Calculated properties

When the reaction Ba* + 2 F* + 2 Si(CH3)3(OCH3)(g) → Ba vacancy + Ba(OCH3)2(g) + 2 SiF(CH3)3(g) at a top Ba atom (originally bonded to 7 F) on BaF₂(111) (simulation cell with a 1.48 nm² cross-section parallel to the surface) is calculated with rev-vdW-DF2//r²SCAN+rVV10 (remark: r2SCAN+rVV10 missed its lab check on which materials etch), the overall reaction energy per atom removed is 5.96 eV.
When the reaction Hf* + 4 F* + H2(g) → Hf vacancy + HfHF3(g) + HF(g) at a top Hf atom (originally bonded to 6 F; already out on the surface, 6.3 Å from its lattice site) on F-covered monoclinic HfO₂(1̄11), 18.3 F atoms/nm² (1.31 nm² supercell with the surface rebuilt) is calculated with r²SCAN+rVV10 (remark: this method missed its lab check on which materials etch; the surface has many rebuilt forms, and lower ones may exist; the surface is metastable, as it has a lower form), the overall reaction energy per atom removed is 4.75 eV.
We ran HSE06-D3(BJ)//r²SCAN+rVV10 on the etch reaction ZnF2(s) + N2H4(g) → ZnF2(N2H4)(g) of bulk solid ZnF₂ [P42/mnm] (remark: only r2SCAN+rVV10 has a lab check's verdict) and found that its overall reaction energy per atom removed is 1.55 eV.
When the reaction Sc* + 3 F* + 2 HNMe2(g) → Sc vacancy + ScF(NMe2)2(g) + 2 HF(g) at a top Sc atom (originally bonded to 6 F) on ScF₃(100) (6-fold coordinated site) (simulation cell with a 1.62 nm² cross-section parallel to the surface) is calculated with ωB97M-V//r²SCAN+rVV10 (remark: r2SCAN+rVV10 missed its lab check on which materials etch; includes a rearrangement of the surface; the vacancy's form may be peculiar to r2SCAN+rVV10), the overall reaction energy per atom removed is 7.23 eV.
We ran r²SCAN+rVV10 on the etch reaction MgO(s) + 2 Hdmae(g) → Mg(dmae)2(g) + H2O(g) (dmae = 2-dimethylaminoethoxide) of bulk solid MgO [Fm-3m] and found that its overall reaction energy per atom removed is 1.76 eV.
When the etch reaction MnCl2(s) + C2H6(g) → MnCl(C2H5)(g) + HCl(g) of bulk MnCl2 [R-3m] is calculated with HSE06-D3(BJ)//r²SCAN+rVV10 (remark: only r2SCAN+rVV10 has a lab check's verdict), the overall reaction energy per atom removed is 4.58 eV.
We ran RPBE//r²SCAN+rVV10 on the reaction Al* + 3 F* + 2 H2O(g) → Al vacancy + AlF(OH)2(g) + 2 HF(g) at a top Al atom (originally bonded to 3 F and 3 O) on surface-fluorinated α-Al₂O₃(0001), 10.2 F nm⁻² (1.37 nm² supercell with the surface rebuilt) (remark: r2SCAN+rVV10 missed its lab check on which materials etch; the surface has many rebuilt forms, and lower ones may exist) and found that its overall reaction energy per atom removed is 3.73 eV.
When the reaction Ga* + 3 F* + 3 Zn(C2H5)2(g) → Ga vacancy + Ga(C2H5)3(g) + 3 ZnF(C2H5)(g) at a top Ga atom (originally bonded to 5 F) on GaF3(01-12) at its fivefold site (2.01 nm² cell) is calculated with RPBE//r²SCAN+rVV10 (remark: r2SCAN+rVV10 missed its lab check on which materials etch), the overall reaction energy per atom removed is 1.60 eV.
When the reaction Hf* + 4 F* + 3 Zn(C2H5)2(g) → Hf vacancy + HfF(C2H5)3(g) + 3 ZnF(C2H5)(g) at a top Hf atom (originally bonded to 6 F) on HfOF₂ in the amorphous phase (simulation cell with a 1.39 nm² cross-section parallel to the surface) is calculated with RPBE//r²SCAN+rVV10 (remark: r2SCAN+rVV10 missed its lab check on which materials etch; one site of one small amorphous model), the overall reaction energy per atom removed is 4.39 eV.
When the reaction La* + 3 Cl* + 2 HI(g) → La vacancy + LaClI2(g) + 2 HCl(g) at a top La atom (originally bonded to 8 Cl) on LaCl₃(101̄0) (simulation cell with a 1.96 nm² cross-section parallel to the surface) is calculated with r²SCAN+rVV10 (remark: this method missed its lab check on which materials etch), the overall reaction energy per atom removed is 4.97 eV.
When the etch reaction InF3(s) + Hdmae(g) → InF2(dmae)(g) + HF(g) (dmae = 2-dimethylaminoethoxide) of bulk InF3 [R-3c] is calculated with HSE06-D3(BJ)//r²SCAN+rVV10 (remark: only r2SCAN+rVV10 has a lab check's verdict), the overall reaction energy per atom removed is 2.47 eV.
We ran r²SCAN+rVV10 on the reaction Zr* + 4 F* + 2 NMe3(g) → ZrF4(NMe3)2(g) at the added Zr atom (originally bonded to 6 F) on β-ZrF₄(100) with one ZrF₄ adunit (simulation cell with a 1.54 nm² cross-section parallel to the surface) (remark: not checked against measurements) and found that its overall reaction energy per atom removed is -0.19 eV.
When the etch reaction SnF4(s) + 2 NMe3(g) → SnF4(NMe3)2(g) of bulk solid SnF₄ [I4/mmm] is calculated with r²SCAN+rVV10, the overall reaction energy per atom removed is -0.94 eV.
When the reaction Cu* + 2 Cl* + 2 PEt3(g) → Cu vacancy + CuCl2(PEt3)2(g) at a top Cu atom (originally bonded to 4 Cl) on CuCl₂(001) (simulation cell with a 1.67 nm² cross-section parallel to the surface) is calculated with rev-vdW-DF2//r²SCAN+rVV10 (remark: not checked against measurements; a lower magnetic state may exist; its electronic state is in doubt), the overall reaction energy per atom removed is -0.06 eV.
We ran r²SCAN+rVV10 on the reaction Al* + 3 F* + NMe3(g) → Al vacancy + AlF3(NMe3)(g) at a top Al atom (originally bonded to 6 F) on α-AlF₃(011̄2) at its sixfold-coordinated site (simulation cell with a 1.92 nm² cross-section parallel to the surface) (remark: not checked against measurements) and found that its overall reaction energy per atom removed is 3.63 eV.
We ran ωB97M-V//r²SCAN+rVV10 on the reaction Y* + 3 F* + 3 Al(CH3)3(g) → Y(CH3)3(g) + 3 AlF(CH3)2(g) at the added Y atom (originally bonded to 6 F) on YF₃(010) with one added YF₃ unit (simulation cell with a 1.66 nm² cross-section parallel to the surface) (remark: r2SCAN+rVV10 missed its lab check on which materials etch) and found that its overall reaction energy per atom removed is 5.27 eV.